Simulation summary

[revPBE+D3(BJ)] β-brass (CuZn), at 5 GPa: density of states within about 0.2 eV of the Fermi energy = 0.246 states/eV per atom, average band velocity magnitude at EF = 13.54 10⁵ m/s, directionally averaged bare plasma frequency = 9.720 eV, direction-averaged ρλ = 7.107 10⁻¹⁶ Ω m²
[SevenNet-0 (machine-learned potential)] BaSrHfSnO6 (P4/nmm): average volume per atom = 14 Å3/atom
[PBEsol] Sc3InN4 (Pm-3m): average volume per atom = 12 Å3/atom
[PBEsol] NbReS4, 2D slab: CBM depth below vacuum = 4.4 eV
[r²SCAN] ordered Sn0.5Si2Ge1.5C (Cm): a-axis lattice constant = 12.22 Å, unit-cell parameter b = 3.660 Å, lattice parameter c = 9.003 Å, mass density = 4.482 g/cm3, mean nearest-neighbour (NN) spacing = 2.083 Å, conventional unit cell angle β = 119.5 °
[r²SCAN] ordered W0.75Mo0.25Si2 (Cmmm), +1% biaxial strain in the (100) plane (remark: doubtful: the average over energy may be far from the value at the Fermi level itself, and can even change the other way): density of states within about 0.4 eV of the Fermi energy = 0.098 states/eV per atom
[PBE+U] Ba2CoMnO5 (Ima2): average volume per atom = 15 Å3/atom
[PBEsol] Hf2CN (P4/mmm), -1.6% biaxial strain in the (001) plane (remark: doubtful): energy relative to the unstrained structure = 13.49 meV per atom